DFT results

PBE0 gives Ca$_{2}$NiN$_{2}$ [No. 139] a largest on-site spin moment of 1.323 Bohr magnetons.
DFT (PBEsol) predicts that Sc$_{4}$NiIr$_{3}$ [No. 139] has a B$_{0}$ of 165 GPa.
hybrid DFT (HSE06) gives CaIn$_{2}$SnO$_{6}$ [No. 146] a computed energy gap of 3.35 eV.
DFT (PBEsol) predicts that Mg$_{2}$LaSc$_{3}$Zr$_{2}$O$_{2}$ [No. 69] (remark: doubtful: the cell and its end members may not have kept one structure) has an excess enthalpy over a mechanical mixture of P4/mmm MgSc$_{2}$ZrO and P4/mmm MgLa$_{2}$ZrO of 27.92 meV per atom.
DFT (r2SCAN) predicts that SrCaZnN2 [I4mm] has a CBM effective mass of 0.37 m0.
DFT (PBEsol) gives NaScS2 [P-3m1] a B$_{0}$ of 55 GPa.
DFT (r2SCAN) predicts that AuSnSb [No. 31] has a room-temperature resistivity of 20.9 uOhm cm.
DFT (PBEsol) gives YScIn2N4 [I4/mmm] an arithmetic mean of the Voigt and Reuss shear moduli of 113.3 GPa, a Young's modulus (Voigt–Reuss–Hill average) of 280.6 GPa, a C$_{11}$ of 314.6 GPa, a C$_{12}$ of 105.6 GPa, a C$_{13}$ of 114.7 GPa and a C$_{33}$ of 311.6 GPa.
DFT (PBEsol) gives NaLaGeO4 [P4/nmm] a Debye temperature from elastic constants of 473.8 K.
r2SCAN+D3(BJ) predicts that BaSrLuBiO6 [F-43m] (remark: doubtful: the cell and its end members may not have kept one structure) has an excess enthalpy over a mechanical mixture of Fm$\bar{3}$m Ba$_{2}$LuBiO$_{6}$ and Fm$\bar{3}$m Sr$_{2}$LuBiO$_{6}$ of 2.765 meV per atom.
DFT (PBEsol) predicts that double perovskite Ba2ScTaO6 [Fm-3m] (remark: without LO-TO splitting) has an ω$_{max}$(Γ) of 813 1/cm.
hybrid DFT (HSE06) predicts that Zn$_{3}$In$_{2}$O$_{6}$ [No. 160] (+3% biaxial strain parallel to (0001)) has an out-of-plane strain ε$_{⊥}$ for the (0001) orientation of -2.630 %.
WC gives MoRu$_{2}$Si [No. 123] a computed energy gap of 0.00 eV.
hybrid DFT (HSE06) predicts that ordered Ga$_{1.5}$Al$_{0.5}$PBi [No. 160] has an E$_{form}$ of -0.16 eV/atom.
OFR2 gives LuTi$_{2}$Ga$_{4}$ [No. 139] a density of states N(E) averaged over approximately E$_{F}$ ± 0.4 eV of 0.743 states/eV per atom.
vdW-DF-cx predicts that ThSeF$_{2}$ [No. 59] (remark: doubtful: it includes the strain energy of another functional's geometry) has an E$_{form}$ of -3.29 eV/atom.
r2SCAN+SOC gives Ti$_{2}$NbAu [No. 123] an atomic volume of 16.9 Å³/atom.
SevenNet-l3i5 (machine-learned potential) predicts that HfBi$_{2}$ [No. 129] has an E$_{form}$ of -0.02 eV/atom.
hybrid DFT (HSE06) gives ordered MgAl$_{0.5}$Ga$_{1.5}$O$_{4}$ [No. 166] an atomic volume of 10.1 Å³/atom.
hybrid DFT (HSE06) gives Mg3Zr2 [R-3m] (+1% biaxial strain in the (0001) plane) an atomic volume of 23.9 Å³/atom.
SCAN+rVV10 predicts that Si2CGe [Fmm2] (-0.8% uniaxial strain along [001]) has a computed energy gap of 0.00 eV.
DFT (r2SCAN) gives TaZn$_{3}$ [No. 187] (remark: doubtful) an ω$_{p}$ ∥ c of 3.614 eV and a c-axis resistivity scaling figure of merit (ρ$_{0λ}$) of 25.10 10⁻¹⁶ Ω m².
hybrid DFT (HSE06) predicts that Hf$_{2}$NbV$_{5}$S$_{12}$ [No. 1] (+2.4% biaxial strain parallel to (001)) has a computed smallest valence-to-conduction band gap at the same k-point of 1.434 eV, an elastic strain energy of 7.886 meV per atom and an avg. in-plane stress (+ = tension) of 2.472 GPa.
hybrid DFT (HSE06) gives BaW$_{2}$S$_{6}$ [No. 12] an atomic volume of 25.1 Å³/atom.